amorphous In-Ga-Zn oxide (In:Ga:Zn = 3:2:1), Ga atom (bonded to 5 O; 3.97 Å from the defect) at interstitial H (charge +1; as a hydroxyl; nearest metals Ga at 2.4 Å, In at 2.5 Å, In at 2.8 Å, In at 2.9 Å and In at 3.0 Å) by r2SCAN (remark: such values missed their lab check; a learned potential made the glass) => quadrupole coupling C_Q of ⁷¹Ga 15.6 MHz, field-gradient asymmetry η 0.15
added nickel atom in amorphous SiO₂ with OH/Si = 1/6, total cell charge 0, mean over cells of the lowest-energy site by r2SCAN+rVV10 on r2SCAN geometries (remark: not checked against measurements; the glass is a bond-switching model; the glass settled further in some cells) => solution energy (against bulk Ni) 2.20 eV, solution energy (against a free Ni atom) -2.64 eV